First-principles data

bare Ru(0001), reaction Ru(EtCp)(dmpd) → C14H19Ru* + H* (by C-H scission; Ru(EtCp)(dmpd) = (2,4-dimethylpentadienyl)(ethylcyclopentadienyl)ruthenium) at a full inhibitor layer of ethanol (bound by EtOH → C2H5O* + ½ H2; 5.7 per nm²), less one molecule per cell,, 1.57 nm² cell, gas at 10 Pa by transition-state theory on rev-vdW-DF2//r²SCAN+rVV10 (remark: not checked against measurements; assumes that the H is carried off; the inhibitors move aside, over an unknown barrier; with estimated vibrations) => lg(r<sub>net</sub> / s⁻¹) per site, competing pathways excluded, T = 150 °C -11.6, lg(r<sub>net</sub> / s⁻¹) per site, competing pathways excluded, T = 250 °C -9.6, lg(r<sub>net</sub> / s⁻¹) per site, competing pathways excluded, T = 350 °C -8.2
Al<sub>2</sub>O<sub>3</sub> (amorphous, 7.2 surface F per nm²), reaction Ru(tmm)(CO)3 → Ru(tmm)(CO)2* + CO (Ru(tmm)(CO)3 = tricarbonyl(trimethylenemethane)ruthenium) at a full inhibitor layer of aniline (bound by aniline → aniline*; 0.9 per nm²), A = 1.11 nm², P = 10 Pa by transition-state theory on rev-vdW-DF2//r²SCAN+rVV10 (remark: not checked against measurements; an unconfirmed saddle; one patch of a glass that a learned potential made; the slab has a lower form; with estimated vibrations) => activation energy of the reaction from the adsorbed state, from the local Arrhenius slope at 250 °C 1.77 eV, log10[k(250 °C)/s⁻¹] for the adsorbed precursor state reacting -4.3, log10 of the rate constant of the reverse reaction in s⁻¹ at 250 °C 10.4, log10 of the reaction probability per surface collision at 250 °C -17.6
Cl-passivated Si(100)-2×1 with each dimer atom bonded to one Cl, reaction Ru(tmm)(CO)3 → Ru(tmm)(CO)2* + CO (Ru(tmm)(CO)3 = tricarbonyl(trimethylenemethane)ruthenium), A = 1.18 nm² per cell by r²SCAN+rVV10 => length of the new Ru-Cl bond in the product 2.55 Å
native cobalt oxide, modelled as wurtzite CoO(0001) with 5.7 bridging OH/nm², reaction Ru(tmm)(CO)3 → Ru(tmm)(CO)2* + CO (Ru(tmm)(CO)3 = tricarbonyl(trimethylenemethane)ruthenium) at a full inhibitor layer of aniline (bound by aniline + OH* → C6H6N* + H2O; 3.6 per nm²), less one molecule per cell,, A = 1.40 nm² per cell by optB88-vdW//r²SCAN+rVV10 (remark: not checked against measurements; other bonds change too; this method nearly closes the oxide's gap) => energy change of reaction from isolated reactants to adsorbed products 0.12 eV, reaction energy from the separated reactants to the separated products 0.56 eV